amorphous oxide with a metal composition of In:Ga:Zn = 2:3:1, O atom (bonded to 1 In, 1 Ga and 1 Zn at 1.80 to 2.10 Å), defect-free, quenched sample 1 by DFT (r2SCAN) (remark: such values missed their lab check; a learned potential made the glass) => ¹⁷O NMR quadrupolar coupling parameter C_Q 5.14 MHz, asymmetry parameter η of the electric field gradient tensor 0.68
monoclinic HfO₂, C–Cu complex (C_O–Cuᵢ), in its lowest form at each charge by DFT (r2SCAN) (remark: not checked against measurements) => transition level ε(0/-) measured from the VBM 2.23 eV, d(E_T − E_V)/dp, 0/-1 level 15 meV/GPa, pressure coefficient of the depth of the (0/-1) charge transition level below the conduction band edge -10 meV/GPa
h-BN (P6₃/mmc), Na interstitial, in the growth that favours it most, with chemical potentials relative to the elements of 0 eV for Na by r²SCAN+rVV10 with HSE06 band edges (remark: a lower state may be missing; not checked against measurements) => defect formation energy of the +1 charge state for E_F at the valence band edge -1.99 eV, formation energy ΔE_f with the Fermi level at the center of the bandgap 0.77 eV
an isolated pair of neutral Al and Cu atoms, lowest electronic state found, relative to the separate atoms by scalar-relativistic ωB97M-V (remark: not checked against measurements) => interaction potential at an internuclear distance of 0.5 Å 742.6 eV, interaction potential at an internuclear distance of 0.6 Å 429.2 eV, interaction potential at an internuclear distance of 0.7 Å 258.4 eV, interaction potential at an internuclear distance of 0.8 Å 152.0 eV, interaction potential at an internuclear distance of 0.9 Å 89.92 eV, interaction potential at an internuclear distance of 1 Å 54.65 eV
hexagonal Ru (P6₃/mmc), (0001) cleavage through a layer of substitutional Ca on Ru sites, 3.95 Ca per nm² or 1 per 4 primitive cells of the plane, neutral cell, cut between atomic planes 2.13 Å apart by r²SCAN+rVV10 on r²SCAN geometries (remark: not checked against measurements) => change in work of separation per Ca solute atom vs. the undoped crystal, without surface relaxation -1.64 eV, critical stress σ_c for rigid cleavage, estimated at the r²SCAN peak-stress opening 33.9 GPa, estimated change in peak cohesive stress (σ_max − σ_max,pure)/σ_max,pure at the r2SCAN peak-traction opening -19.3 %
NiAl (Pm-3m), stoichiometric crystal by RPBE + transition-state theory with r²SCAN vibrations (remark: the same calculation in r2SCAN missed its lab check on diffusion in compounds; a lower path may exist) => diffusion activation energy Q at 300 °C for net transport of entire formula units (not tracer diffusion) 2.98 eV, common logarithm of the net-transport formula-unit diffusivity (not a tracer diffusivity) in cm²/s at 100 °C -40.5, common logarithm of the net-transport formula-unit diffusivity (not a tracer diffusivity) in cm²/s at 300 °C -26.4, common logarithm of the net-transport formula-unit diffusivity (not a tracer diffusivity) in cm²/s at 400 °C -22.5
Ga-doped wurtzite Al₀.₈₃Sc₀.₁₇N with Ga on 50% of cation sites, stress-free, one quasi-random Ga24Al16Sc8N48 cell, single domain by DFT-PBEsol (remark: not checked against measurements) => elastic constant C11 311 GPa, elastic constant C12 136 GPa, elastic constant C13 115 GPa, elastic constant C33 291 GPa, elastic constant C44 86 GPa
bare Mo(110) surface, reaction [C4H9S]* + Ru(tmm)(CO)3 → [C4H9S]Ru(tmm)(CO)2* + CO (Ru(tmm)(CO)3 = tricarbonyl(trimethylenemethane)ruthenium) at a full inhibitor layer of butanethiol (bound by BuSH → C4H9S* + ½ H2; 5.9 per nm²), less one molecule per cell,, 1.54 nm² cell by r²SCAN+rVV10 (remark: not checked against measurements) => final-state energy with products adsorbed, relative to reactants at infinite separation -0.06 eV
amorphous oxide with a metal composition of In:Ga:Zn = 1:1:4, Zn atom (bonded to 4 O; 2.50 Å from the defect) at interstitial H (charge +1; as a hydroxyl; nearest metals Zn at 2.5 Å, Zn at 2.5 Å, Zn at 2.6 Å, Zn at 2.7 Å and Ga at 3.2 Å) by HSE06 on r²SCAN geometries (remark: such values missed their lab check; a learned potential made the glass) => nuclear quadrupole coupling constant C_Q of ⁶⁷Zn -16.3 MHz
monoclinic HfZrO₄ (hafnium zirconium oxide) (Pc), Fe interstitial, an ordered alloy, in the lowest form on its migration path by hybrid DFT (HSE06) (remark: a rival form or path lies close; the supercell may bias an open shell's anisotropy; not checked against measurements) => minimum principal component of the elastic dipole tensor, charge state +3, Fermi level at the valence band maximum (positive for expansion) 12.1 eV, elastic dipole tensor, middle principal component, q = +3, E_F at VBM, positive if the defect expands the lattice 16.1 eV, highest elastic dipole principal value for the defect with charge +3, Fermi level at the top of the valence band (expansion positive) 36.8 eV
low-density a-InGaZnO₄ (ρ = 5.53 g/cm³), O atom (bonded to 1 In, 1 Ga and 2 Zn; 3.82 Å from the defect) at interstitial H (charge -1; as H on metal; nearest metals In at 1.8 Å, In at 2.0 Å, In at 3.3 Å, Zn at 3.4 Å and Ga at 3.4 Å) by DFT (r2SCAN) (remark: such values missed their lab check; a learned potential made the glass; usually not the lowest form at this charge; the sign means little, as η is near 1) => ¹⁷O NMR quadrupolar coupling parameter C_Q -2.75 MHz, asymmetry parameter η of the electric field gradient tensor 0.92
Ti (P63/mmc), randomly placed Al atoms on Ti sites, 12.0 per 100 lattice sites, atoms at rest, averaged over directions by r²SCAN + Kubo-Greenwood on PBEsol geometries (remark: not checked against measurements) => electrical resistivity in the T → 0 limit 140 uOhm cm, ratio of residual resistivity ρ_0 to defect content 12 μΩ cm per % of sites
As₂Se₃ glass, reaction As-As + H2O → As-OH + H-As of one molecule with one As-As bond, at one 2.57 Å bond picked as typical, with the attacked As bonded to 2 Se and 1 As, and the leaving As to 2 Se and 1 As at angles of 96° and 97° to the bond, at the transition state by r²SCAN+rVV10 (remark: a learned potential made the glass; the highest of 2 saddles; a higher saddle may lie on the way) => QTAIM charge of the attacked As center 0.70 e, leaving As Bader charge 0.70 e, Bader charge q of the O from the incoming molecule -1.19 e, net atomic charge of the transferred H from Bader analysis -0.11 e
amorphous oxide with a metal composition of In:Ga:Zn = 2:1:1, O atom (of those within 4 Å) whose 1s level changes most at an O vacancy (charge 0) by r²SCAN with half a core hole (remark: such values missed their lab check; a learned potential made the glass; some sites may ionize in a larger cell; some sites include a lasting rearrangement of the glass) => arithmetic mean of the oxygen K-edge onsets of 16 sites (defined at 0.25 Mb, 1 eV spectral broadening, energy axis calibrated with the measured ZnO peak) 531.22 eV, lowest O K-edge XAS onset energy among 16 sites (at a cross section of 0.25 Mb, broadened by 1 eV, aligned to the experimental ZnO peak) 530.36 eV, O K-edge XANES onset energy (maximum across 16 sites, 0.25 Mb cross-section criterion, 1 eV broadening, energy scale aligned with the measured ZnO peak) 531.93 eV, 1σ scatter of the O K-edge XAS onset over 16 sites 0.41 eV, average O K-edge XAS onset for the 3 atoms with 2 In and 1 Ga nearest neighbors (σ_abs = 0.25 Mb, 1 eV broadening, calibrated against the measured peak of ZnO) 531.41 eV, average O K-edge XAS onset for the 4 atoms with 2 In and 1 Zn nearest neighbors (σ_abs = 0.25 Mb, 1 eV broadening, calibrated against the measured peak of ZnO) 530.75 eV
amorphous SiO2 with 4.1 OH per nm², etch step (*O)SiF3 + HF(g) → *OH + SiF4(g) (HF breaking the last Si-O back bond, with a neighbouring group of the surface as the proton's relay; once the site has reacted with 1 HF), at a site where one Si atom starts bonded to F at 1.56, F at 1.57, F at 1.57, O at 1.59 Å, 1.45 nm² cell by r²SCAN+rVV10 (remark: not checked against measurements; one patch of a glass that a learned potential made; one site of one small amorphous model; the surface is metastable, as it has a lower form) => ΔE_ads before reaction (negative if bound) -0.77 eV, energy change of reaction, separated reactants to products after desorption 0.01 eV, energy of the separated products relative to the separated reactants, at the most favourable site found -0.16 eV, reaction energy to the adsorbed products, referenced to the separated reactants, excluding desorption -0.36 eV
amorphous indium zinc oxide with an atomic In:Zn ratio of 5:1, O atom (bonded to 4 In; 3.06 Å from the defect) at interstitial H (charge -1; as a hydroxyl; nearest metals In at 2.7 Å, In at 2.8 Å, In at 2.8 Å, In at 2.8 Å and In at 2.9 Å) by DFT (r2SCAN) (remark: such values missed their lab check; a learned potential made the glass; metals trap two of the electrons, and in HSE06 such forms are almost never as stable as charge +1; includes a lasting rearrangement of the glass) => ¹⁷O NMR quadrupolar coupling parameter C_Q -1.11 MHz, asymmetry parameter η of the electric field gradient tensor 0.79